Computed values

4H-SiC, defect pair of a Mg substitutional on Si and a vanadium substitutional on Si, 4H polytype, charge -2, spin 1/2, on the quasi-cubic site of Si and the quasi-cubic site of Si, about C1 symmetry, nucleus: Si with 4 C at 1.81 to 1.91 Å, 3.1 Å from the atom with the most spin; DD-PBE0 on HSE06 geometries (remark: the isotropic part lacks core polarization); ²⁹Si isotropic hyperfine coupling constant -27.5 MHz; anisotropic ²⁹Si hyperfine constant b (A∥ = a + 2b) -1.37 MHz
Si, defect pair of Pt on a lattice site and Te on a lattice site, charge +1, spin 1/2, about Cs symmetry, nucleus: Si with 4 Si at 2.35 to 2.37 Å, 5.97 Å from the atom with the most spin, mean of 2 alike; hybrid DFT (HSE06) (remark: the isotropic part lacks core polarization); ²⁹Si isotropic hyperfine coupling constant -17.6 MHz; anisotropic ²⁹Si hyperfine constant b (A∥ = a + 2b) -2.74 MHz
zinc-blende SiGe (F-43m), Y on Si's site, an ordered alloy, charge 0, spin 1/2, about Cs symmetry, nucleus: Si with 4 Ge at 2.39 to 2.42 Å and 1 Y at 3.33 Å, 2.39 Å from the atom with the most spin; PBEsol on HSE06 geometries (remark: sensitive to the k-mesh; the isotropic part lacks core polarization); ²⁹Si isotropic hyperfine coupling constant -16.5 MHz; anisotropic ²⁹Si hyperfine constant b (A∥ = a + 2b) -1.43 MHz
low quartz (SiO$_2$), defect pair of an Al substitutional on Si and a Sn substitutional on Si, charge +1, spin 1, about C1 symmetry, nucleus: Si with 4 O at 1.59 to 1.68 Å, 4.39 Å from the atom with the most spin; PBEsol on HSE06 geometries (remark: HSE06, which gave the structure, may spread the hole too far; the isotropic part lacks core polarization); ²⁹Si isotropic hyperfine coupling constant 10.4 MHz; anisotropic ²⁹Si hyperfine constant b (A∥ = a + 2b) -0.24 MHz
tetragonal HfSiO$_4$ (I4$_1$/amd), vanadium substitutional on Hf, charge -2, spin 3/2, about C2v symmetry, nucleus: Si with 4 O at 1.60 to 1.64 Å, 3.49 Å from the atom with the most spin, mean of 2 alike; hybrid DFT (HSE06) (remark: the isotropic part lacks core polarization); ²⁹Si isotropic hyperfine coupling constant -1.53 MHz; anisotropic ²⁹Si hyperfine constant b (A∥ = a + 2b) -0.37 MHz
β-Si$_3$N$_4$, Bi substitutional on Si, charge 0, spin 1/2, about Cs symmetry, nucleus: Si with 4 N at 1.67 to 1.75 Å, 1.67 Å from the atom with the most spin, mean of 2 alike; r2SCAN on HSE06 geometries (remark: this charge is never the stable one; the isotropic part lacks core polarization); ²⁹Si isotropic hyperfine coupling constant 8.11 MHz; anisotropic ²⁹Si hyperfine constant b (A∥ = a + 2b) -1.02 MHz